{"compound": "orthorhombic CoNi5Cu2Al8", "space_group": "Cmmm, orthorhombic", "method": "DFT (PBE)", "DOS near EF (about ±0.4 eV) [states/eV per atom]": 0.403}
{"compound": "monoclinic GeSi2O6", "space_group": "C2, monoclinic", "method": "DFT (PBE)", "electron effective mass [m_0]": 0.54}